gaseous Co(Me-amd)(NH2NH), Me-amd: N,N'-dimethylacetamidinate
functional: PBE0-D3(BJ)//ωB97X-D3(BJ)
remark: a ground state's spin is unsure
ΔE(doublet − quartet): 2.8 kJ/mol